Calculated properties

Q: What does r2SCAN meta-GGA give for stannite copper zinc silicon sulfide?
A: The magnetic moment per atom is 0.00 μB/atom.